When TiGeO₂ (P-1, No. 2) is calculated with r²SCAN+U, the density is 4.42 g/cm³, the energy above competing phases is 77 meV/atom and the states at Fermi level is 0.04 per eV per atom. When Mn₂Co₅Sb (Amm2, No. 38) is calculated with r2SCAN meta-GGA, the magnetic moment is 1.94 μB per atom. We ran r²SCAN+rVV10 on La₄AsO₂ (Cmcm, No. 63) (remark: the magnetic order is undecided) and found that its magnetic moment is 0.10 μB per atom. When LaIr₂O₆ (P-31m, No. 162) is calculated with r2SCAN meta-GGA, the magnetic moment is 0.00 μB per atom. When LiNbMoB₆ (P6₃/mmc, No. 194) is calculated with HSE06 hybrid DFT, the calculated band gap is 0.00 eV. When Ti₂CuSn (I4/mmm, No. 139) is calculated with r2SCAN meta-GGA, the formation energy is -0.30 eV per atom. When Fe₃O₃(OH)₃·H₂O (P2₁2₁2₁, No. 19) is calculated with r²SCAN+U+rVV10, the formation energy is -1.40 eV per atom. We ran r2SCAN meta-GGA on TaMo₂C₂ (P6₃cm, No. 185) and found that its density is 11.04 g/cm³, its energy above competing phases is 25 meV/atom, its cohesive energy is 7.22 eV/atom and its states at Fermi level is 0.47 per eV per atom. We ran r2SCAN meta-GGA on CaTiAs₂ (P4/nmm, No. 129) and found that its formation energy is -1.00 eV per atom. We ran DFT (PBEsol) on the (1 1 3) surface of TiFeAl (Cmcm, No. 63) and found that its surface energy is 2.16 J/m². When NaSrSb (Pnma, No. 62) is calculated with r²SCAN+rVV10, the volume is 31.6 Å³ per atom. When Ti5B9C (Amm2) is calculated with r2SCAN meta-GGA, the volume is 8.4 Å³ per atom. We ran r²SCAN+rVV10 on Rh₂Al₂Bi (P3m1, No. 156) and found that its formation energy is -0.89 eV per atom. When Zr₃Cu₅ (P-1, No. 2) is calculated with r2SCAN meta-GGA, the volume is 15.9 Å³ per atom. We ran r2SCAN meta-GGA on the (11-21) surface of V₉In₂Bi (P-3c1, No. 165) and found that its surface energy is 1.85 J/m². We ran r²SCAN+U+rVV10 on BiNi2TiO6 (Pnma) and found that its density is 7.01 g/cm³ and its energy above competing phases is 66 meV/atom.